Calculated properties

YGaC3 (P6/mmm) by r²SCAN → average volume per atom 13.4 Å³ per atom
Hf2BeB (Amm2) by r²SCAN (remark: the magnetic order is undecided) → magnetic moment per atom 0.08 μB per atom
BaMoO4 (I4_1/amd) by r²SCAN → heat of formation -2.73 eV per atom [lab value: BaMoO4 (I41/a): formation enthalpy = -373.8 kcal/mol, or -2.702 eV/atom (298 K)]
MgAl (Pmma) by r²SCAN → B_0 60 GPa
Zr3SnO8 (I-42m) by DD-r2SCANH with spin-orbit coupling → calculated VBM–CBM gap 6.25 eV
CsPd2P2 (105) (I4/mmm) by r²SCAN → surface energy 0.43 J/m^2
SrBrF3 (11-22) (P-6m2) by r²SCAN → surface energy 0.36 J/m^2
Cs4TiO4 (P-1) by r²SCAN → calculated VBM–CBM gap 3.03 eV
TlAu2InTe4 (I222) by HSE → calculated minimum direct energy gap 0.99 eV
YScTe3Se (P-1) by r²SCAN → rigidity modulus 23 GPa, Young's modulus 59 GPa
KNaNb2O6 (R3) by r2SCAN, of the electrons alone, at long wavelengths → birefringence Δn 0.092, real part of the refractive index 2.198 [lab value: Na0.5K0.5NbO3 (alloy, Amm2): refractive index = 2.23 (film, at 670 nm, along c, 298 K, approximate value, waveguide refractometry)]
Nd7ThB48 (Pm-3m) by r²SCAN → B_0 184 GPa
NdAsSe (Imm2) by HSE (remark: 4f levels left out) → calculated minimum direct energy gap 0.43 eV
Mn5Ni2Bi4 (F-43m) by r²SCAN → heat of formation -0.08 eV per atom
Ni2MnS3 (Imm2) by r²SCAN → largest atomic magnetic moment 3.78 μ_B, saturation magnetization 0.11 T, spin polarization ratio at the Fermi energy (absolute value) 98 %, energy of the lowest non-ferromagnetic order relative to the ferromagnetic state 25 meV per magnetic atom
Sn3GeS4 (R3) by r2SCANh, of the electrons alone, at long wavelengths → real part of the refractive index 3.152, birefringence Δn 0.036
Y2SbTe4 (R-3m), (10-14) surface by r2SCAN+rVV10 (remark: perhaps lowered by a distortion) → surface energy 0.14 J/m^2
Be2PN3 (Cmc2_1), temperature: 300 by Boltzmann equation in r2SCAN → r2SCAN direction-averaged lattice thermal conductivity κ_L at 300 K 115.1 W/(m K), smallest principal value of the lattice thermal conductivity tensor at 300 K from the Boltzmann transport equation with r²SCAN 97.76 W/(m K), ratio of maximum to minimum directional lattice thermal conductivity at 300 K from the Boltzmann transport equation with the r2SCAN functional 1.40, mean fractional phonon linewidth at T = 300 K from r²SCAN Boltzmann transport calculations 0.20 %, off-diagonal share of the lattice thermal conductivity at 300 K from r2SCAN Boltzmann transport 0.18 %
CaPd3Se4 (Pm-3n) by r²SCAN → rigidity modulus 23 GPa, Young's modulus 64 GPa
AgPtAl2O4 (P2/m) by r²SCAN → heat of formation -2.15 eV per atom
MoO2Cl2 (R32) by r²SCAN → B_0 12 GPa
TbB3O6 (C2/c) by PBEsol, Reuss's bound at 300 K → Reuss lower bound on the bulk modulus at T = 300 K from GGA-PBEsol 108.8 GPa
Hf2TiPt3Zn3 (Pnma) by Meep, on r2SCAN → dense-line contrast of the mask 94.0 %, two-pitch best-focus delta of the mask 7.8 nm
SrDy2O4 (Pnma) by r²SCAN → average volume per atom 14.6 Å³ per atom